| formula | symmetry | functional | result |
|---|---|---|---|
| C15H10Cl4N2O5 | P-1 | r2SCAN+rVV10 | NN H–O separation 0.97 Å; NN H–N separation 1.05 Å; NN C–H separation 1.08 Å; NN C–O separation 1.21 Å; NN C–N separation 1.33 Å; nearest-neighbour C–C distance 1.38 Å |
| C$_{16}$H$_{14}$N$_{4}$ | P2$_{1}$/c | r2SCAN+rVV10 | NN C–H separation 1.08 Å; nearest-neighbour N–N distance 1.32 Å; NN C–N separation 1.34 Å; nearest-neighbour C–C distance 1.39 Å |
| MgPt$_{2}$O$_{6}$ | P$\bar{3}$1m | DFT (r2SCAN) | NN Pt–O separation 1.98 Å; NN Mg–O separation 2.11 Å |
| Ce3InC | Pm-3m | DFT (r2SCAN) | NN Ce–C separation 2.52 Å; NN Ce–In separation 3.57 Å |
| La$_{4}$InSn$_{3}$ | Pmm2 | DFT (r2SCAN) | NN In–Sn separation 2.95 Å; nearest-neighbour Sn–Sn distance 3.03 Å; NN La–Sn separation 3.33 Å |
| Li2PaTaO6 (lithium protactinium tantalum oxide) | P2_1/c, No. 14 | DFT (r2SCAN) | NN Li–O separation 1.95 Å; NN Ta–O separation 1.99 Å; NN Pa–O separation 2.17 Å |
| RaWF$_{6}$ | C2/m | r2SCAN+U | NN W–F separation 1.95 Å; NN Ra–F separation 2.81 Å |
| KMo$_{3}$S$_{3}$ | P6$_{3}$/m | r2SCAN+rVV10 | NN Mo–S separation 2.49 Å; NN K–S separation 3.36 Å |
| LiNpBr$_{5}$ | C2/c | r2SCAN+U | NN Li–Br separation 2.52 Å; NN Np–Br separation 2.74 Å |
| Ta$_{2}$RhAu | P4/mmm | DFT (r2SCAN) | NN Ta–Rh separation 2.77 Å; nearest-neighbour Au–Au distance 2.84 Å |
| Cs$_{3}$HoEr$_{2}$Te$_{6}$ | C2/m | r2SCAN+rVV10 | NN Er–Te separation 3.07 Å; NN Ho–Te separation 3.08 Å; NN Cs–Te separation 3.76 Å |
| Ba$_{4}$BiAsO | Cmcm | r2SCAN+rVV10 | NN Ba–O separation 2.61 Å; NN Ba–As separation 3.29 Å; NN Ba–Bi separation 3.51 Å |
| ScCuSi | P2$_{1}$/m | DFT (r2SCAN) | NN Cu–Si separation 2.39 Å; NN Sc–Si separation 2.72 Å |
| Zr$_{2}$V$_{12}$P$_{7}$ | P$\bar{6}$ | DFT (r2SCAN) | NN V–P separation 2.34 Å; NN Zr–P separation 2.74 Å |
| Mg3Ni7As4 | C2/m | DFT (r2SCAN) | NN Ni–As separation 2.31 Å; NN Mg–Ni separation 2.63 Å; NN Mg–As separation 2.75 Å |
| BaMgIrSi | P4/nmm | DFT (r2SCAN) | NN Ir–Si separation 2.39 Å; nearest-neighbour Mg–Mg distance 2.91 Å; NN Ba–Si separation 3.39 Å |
| BaNiPdGa | R3m | DFT (r2SCAN) | NN Ni–Ga separation 2.51 Å; NN Pd–Ga separation 2.54 Å; NN Ba–Ni separation 3.11 Å |
| In7Br9 | Pa-3 | r2SCAN+rVV10 | NN In–Br separation 2.69 Å |
| YMg$_{3}$Pt$_{2}$ | Pmc2$_{1}$ | DFT (r2SCAN) | NN Mg–Pt separation 2.63 Å; NN Y–Pt separation 2.90 Å |
| Ca$_{3}$SiP$_{4}$ | Pnma | DFT (r2SCAN) | NN Si–P separation 2.17 Å; nearest-neighbour P–P distance 2.27 Å; NN Ca–P separation 2.81 Å |
| Cs$_{2}$PdF$_{4}$ | P4/mmm | DFT (r2SCAN) | NN Pd–F separation 1.97 Å; NN Cs–F separation 3.08 Å |
| C$_{20}$H$_{18}$N$_{2}$O$_{8}$ | P$\bar{1}$ | r2SCAN+rVV10 | NN H–O separation 1.04 Å; NN C–H separation 1.08 Å; NN H–N separation 1.09 Å; NN C–O separation 1.22 Å; NN C–N separation 1.34 Å |
| BaSrZnGe | F$\bar{4}$3m | DFT (r2SCAN) | NN Ba–Ge separation 3.42 Å; NN Sr–Zn separation 3.42 Å |
| Cu2NpI6 | C2/m | r2SCAN+U+rVV10 | NN Cu–I separation 2.60 Å; NN Np–I separation 2.99 Å |